According to rev-vdW-DF2, trigonal molybdenum sulfide selenide [P-3m1] has a computed smallest valence-to-conduction band gap at the same k-point of 0.795 eV.
According to PBE, rhombohedral ZnSiS3 [R3c] has a G_H of 26.14 GPa, a modulus of elasticity (Hill average) of 70.42 GPa, an elastic stiffness c11 of 143.4 GPa, an elastic stiffness c12 of 79.10 GPa and an elastic stiffness c13 of 33.60 GPa.
At the r2SCAN level, hexagonal NbSeTe [P6_3mc] shows an average DOS within approximately ±0.2 eV of the Fermi level of 0.950 states/eV per atom.
At the PBE level, AgGaSSe [C2] (I212121 order) shows a unit cell dimension a of 8.357 Å, a b-axis length of 10.99 Å, a c-axis lattice parameter of 5.823 Å, a volumetric mass density of 4.998 g/cm3 and a mean nearest-neighbour (NN) spacing of 2.427 Å.
At the PBE level, hexagonal Ta2NbN3 [P-6] shows a unit cell dimension a of 5.235 Å, a c-axis lattice parameter of 2.922 Å, a volumetric mass density of 11.90 g/cm3, a mean nearest-neighbour (NN) spacing of 2.090 Å, a shortest N–neighbor distance in the first coordination shell of 2.046 Å and a maximum first-shell N–neighbour separation r_max of 2.187 Å.
At the PBE+D3(BJ) level, monoclinic BiSb3Te6 [Pm] (uniaxially strained by -3% along [010]) shows an energy relative to the unstrained structure of 4.636 meV/atom and a σ (uniaxial, tension positive) of -1.587 GPa.
According to LDA, Fe5Co2Pt2Pd [P4/mmm] has a magnetization M of 1.2 μB/atom.
According to PBEsol, trigonal lanthanum yttrium oxide [P3m1] (pressure: 5 GPa) has a lowest optical phonon frequency at Γ (imaginary shown as negative) of 127.2 cm^-1 and an ε_∞ (isotropic average) of 4.764.
According to PBEsol, rhombohedral ordered In0.8Al0.2P0.6Sb0.4 [R3m] has a cell volume per atom of 28 Å^3/atom.
According to r2SCAN, Hf3SiO8 [P2/m] (at 10 GPa) has a unit cell dimension a of 4.566 Å, a b-axis length of 3.079 Å, a c-axis lattice parameter of 9.240 Å, a volumetric mass density of 8.843 g/cm3, a mean nearest-neighbour (NN) spacing of 1.925 Å and a mean distance between the hafnium site and the 6 closest atoms of 2.042 Å.
According to PBE, 24R-silicon carbide has a computed smallest valence-to-conduction band gap at the same k-point of 2.835 eV. As measured, SiC (3C, F-43m) has a smallest direct gap of 6.0 eV (298 K).
According to PBEsol, monoclinic ordered PdGe0.5Si0.5 [P2_1/m] (+2.4% (001) biaxial strain) has a unit cell dimension a of 5.803 Å, a b-axis length of 3.557 Å, a c-axis lattice parameter of 6.024 Å, a volumetric mass density of 8.376 g/cm3, a mean nearest-neighbour (NN) spacing of 2.464 Å and a shortest Pd–neighbor distance in the first coordination shell of 2.437 Å.
At the r2SCAN level, rhombohedral InAlO3 [R-3c] shows a computed energy band gap of 2.8 eV.
At the PET-MAD-S 1.6 (machine-learned potential) level, tetragonal zinc tin arsenide [I-42d] (at the lattice parameters of ZnSnSb2) shows a lowest optical phonon frequency at Γ (imaginary shown as negative) of 72.51 cm^-1.
According to PBE, monoclinic Zr3Si3N8 [Pm] (remark: doubtful: it includes the strain energy of another functional's geometry) has a heat of formation of -1.0 eV atom⁻¹.
At the PBE level, hexagonal CdIn2SnO6 [P-6m2] shows a volumetric mass density of 6.407 g/cm3, a mean nearest-neighbour (NN) spacing of 2.101 Å, a unit cell dimension a of 3.603 Å, a c-axis lattice parameter of 12.84 Å and a mean distance between the cadmium site and the 5 closest atoms of 2.238 Å.
At the PBE level, Mo6CoIr [Pm-3] shows a unit cell dimension a of 4.944 Å, a volumetric mass density of 11.36 g/cm3, a mean nearest-neighbour (NN) spacing of 2.517 Å, a shortest Ir–neighbor distance in the first coordination shell of 2.772 Å and a maximum first-shell Ir–neighbour separation r_max of 2.772 Å.
According to r2SCAN, trigonal B2AsSb [P3m1] has a computed smallest valence-to-conduction band gap at the same k-point of 1.232 eV.
At the PBE level, 4H-germanium [P6_3/mmc] (applied [1-100]–[11-20] shear of +3.6%) shows an energy relative to the unstrained structure of 4.403 meV/atom and a shear stress component of 1.614 GPa.
According to GFN1-xTB (tight binding), trigonal ordered Sn0.25Si1.75GeC [P3m1] (+1.6% (0001) biaxial strain) has a cell volume per atom of 17 Å^3/atom.
According to PBE, hexagonal Ba3BAsO3 [P6_3/mmc] has a m_e* of 0.89 m_0.
At the rigid-ion Morse (force field) level, monoclinic titanium orthosilicate [P2] (-1% (001) biaxial strain) shows a cell volume per atom of 15 Å^3/atom.
At the PBEsol level, rhombohedral VTiCN [R3m] (+2.4% uniaxial deformation along [0001], cell otherwise fixed) shows an average DOS within approximately ±0.2 eV of the Fermi level of 0.417 states/eV per atom, an average Fermi velocity of 4.217 10⁵ m/s, an energy relative to the unstrained structure of 8.751 meV/atom and a σ (uniaxial, tension positive) of 12.98 GPa.
At the PBE+U level, CoZnGeO4 [Pnma] shows a magnetization M of 0.0 μB/atom.